{"formula": "cubic SrO (100)/orthorhombic Bi2TeO6 (010) interface", "xc": "r2SCAN+rVV10 with HSE06 band edges", "valence band offset (SrO relative to Bi2TeO6) [eV]": 0.174, "conduction band offset (SrO relative to Bi2TeO6) [eV]": 1.98}
{"formula": "cubic Na3OCl (110)/tetragonal SnO2 (110) interface, lattice match 2", "xc": "r2SCAN+rVV10 with HSE06 band edges", "valence band offset (Na3OCl relative to SnO2) [eV]": 2.65, "conduction band offset (Na3OCl relative to SnO2) [eV]": 3.46}
{"formula": "F-43m ZnS(100) on Fm-3m LiCl(100)", "xc": "r2SCAN+rVV10 with HSE06 band edges", "valence band offset (ZnS relative to LiCl) [eV]": 2.69, "conduction band offset (ZnS relative to LiCl) [eV]": -1.80}
{"formula": "Fm-3m CeO2(111) on R-3m Bi2Te3(0001)", "xc": "r2SCAN+rVV10 with HSE06 band edges", "valence band offset (CeO2 relative to Bi2Te3) [eV]": -1.90, "conduction band offset (CeO2 relative to Bi2Te3) [eV]": 1.32}
{"formula": "cubic CdSe (100)/cubic ZnCr2O4 (100) interface, lattice match 2", "xc": "r2SCAN+rVV10 with HSE06 band edges", "valence band offset (CdSe relative to ZnCr2O4) [eV]": 1.32, "conduction band offset (CdSe relative to ZnCr2O4) [eV]": -1.54}
{"formula": "cubic ZnAl2O4 (100)/cubic SrTiO3 (100) interface, lattice match 2", "xc": "r2SCAN+rVV10 with HSE06 band edges", "valence band offset (ZnAl2O4 relative to SrTiO3) [eV]": -0.802, "conduction band offset (ZnAl2O4 relative to SrTiO3) [eV]": 1.90}
{"formula": "Pnma La2TiO5(100) on R-3m Ba2NF(10-14)", "xc": "r2SCAN+rVV10 with HSE06 band edges", "valence band offset (La2TiO5 relative to Ba2NF) [eV]": -2.28, "conduction band offset (La2TiO5 relative to Ba2NF) [eV]": 0.974}
{"formula": "orthorhombic AlGaN2 (110) [wurtzite (10-10)]/orthorhombic Sr3As4 (010) interface", "xc": "r2SCAN+rVV10 with HSE06 band edges", "valence band offset (AlGaN2 relative to Sr3As4) [eV]": -1.62, "conduction band offset (AlGaN2 relative to Sr3As4) [eV]": 1.64}
{"formula": "cubic CsPbCl3 (100)/orthorhombic BaMgF4 (010) interface, lattice match 2", "xc": "r2SCAN+rVV10 with HSE06 band edges", "valence band offset (CsPbCl3 relative to BaMgF4) [eV]": 4.78, "conduction band offset (CsPbCl3 relative to BaMgF4) [eV]": -3.13}
{"formula": "triclinic HfZrO4 (001) [baddeleyite (001)]/tetragonal Ba2ZrS4 (001) interface", "xc": "r2SCAN+rVV10 with HSE06 band edges", "valence band offset (HfZrO4 relative to Ba2ZrS4) [eV]": -1.76, "conduction band offset (HfZrO4 relative to Ba2ZrS4) [eV]": 2.25}
{"formula": "cubic Sr3BiN (100)/monoclinic ZrS3 (001) interface, lattice match 2", "xc": "r2SCAN+rVV10 with HSE06 band edges", "valence band offset (Sr3BiN relative to ZrS3) [eV]": 1.73, "conduction band offset (Sr3BiN relative to ZrS3) [eV]": 0.491}
{"formula": "tetragonal InGaAs2 (001) [zincblende (100)]/cubic InP (100) interface, lattice match 2", "xc": "r2SCAN+rVV10 with HSE06 band edges", "valence band offset (InGaAs2 relative to InP) [eV]": 0.488, "conduction band offset (InGaAs2 relative to InP) [eV]": -0.334}
{"formula": "rhombohedral Y6WO12 (10-11)/orthorhombic SrCO3 (100) interface", "xc": "r2SCAN+rVV10 with HSE06 band edges", "valence band offset (Y6WO12 relative to SrCO3) [eV]": 0.155, "conduction band offset (Y6WO12 relative to SrCO3) [eV]": -1.83}
{"formula": "rhombohedral MgPSe3 (0001)/rhombohedral Sb2Te3 (0001) interface", "xc": "r2SCAN+rVV10 with HSE06 band edges", "valence band offset (MgPSe3 relative to Sb2Te3) [eV]": -1.87, "conduction band offset (MgPSe3 relative to Sb2Te3) [eV]": 0.921}
{"formula": "tetragonal BiOCl (001)/tetragonal BiOBr (001) interface", "xc": "r2SCAN+rVV10 with HSE06 band edges", "valence band offset (BiOCl relative to BiOBr) [eV]": -0.311, "conduction band offset (BiOCl relative to BiOBr) [eV]": 0.257}
{"formula": "P21/c Bi2O3(010) on F-43m BeSe(110), fit 2", "xc": "r2SCAN+rVV10 with HSE06 band edges", "valence band offset (Bi2O3 relative to BeSe) [eV]": -0.977, "conduction band offset (Bi2O3 relative to BeSe) [eV]": -1.25}